First-principles data

Compound  Space group  Functional  Result
Au2Zn2Sn  P4/mbm  r2SCAN  average partial charge on gold by Bader partitioning -0.74 e; average partial charge on zinc by Bader partitioning 0.51 e; average partial charge on tin by Bader partitioning 0.44 e
Y8Si3Te4Se  R-3m  r²SCAN+rVV10  average partial charge on yttrium by Bader partitioning 1.72 e; average partial charge on silicon by Bader partitioning -2.17 e; average partial charge on tellurium by Bader partitioning -1.42 e; average partial charge on selenium by Bader partitioning -1.55 e
Ti4FeCo3  P4/mmm  r2SCAN  average partial charge on titanium by Bader partitioning 1.31 e; average partial charge on iron by Bader partitioning -1.29 e; average partial charge on cobalt by Bader partitioning -1.31 e
ordered TiTa$_{0.5}$Nb$_{0.5}$C$_{2}$  #10  r2SCAN  average partial charge on titanium by Bader partitioning 1.78 e; average partial charge on tantalum by Bader partitioning 2.04 e; average partial charge on niobium by Bader partitioning 1.88 e; average partial charge on carbon by Bader partitioning -1.87 e
K$_{2}$O$_{12}$RuW$_{3}$  #166  r2SCAN  average partial charge on potassium by Bader partitioning 0.93 e; average partial charge on ruthenium by Bader partitioning 2.04 e; average partial charge on tungsten by Bader partitioning 3.17 e; average partial charge on oxygen by Bader partitioning -1.12 e
Bi2InO6  P321  r2SCAN  average partial charge on bismuth by Bader partitioning 2.45 e; average partial charge on indium by Bader partitioning 1.99 e; average partial charge on oxygen by Bader partitioning -1.15 e
O$_{11}$Sm$_{2}$Te$_{4}$  #15  r2SCAN  average partial charge on samarium by Bader partitioning 2.30 e; average partial charge on tellurium by Bader partitioning 2.35 e; average partial charge on oxygen by Bader partitioning -1.27 e
S$_{8}$SbZr$_{3}$  #166  r²SCAN+rVV10  average partial charge on zirconium by Bader partitioning 2.19 e; average partial charge on antimony by Bader partitioning 1.54 e; average partial charge on sulfur by Bader partitioning -1.02 e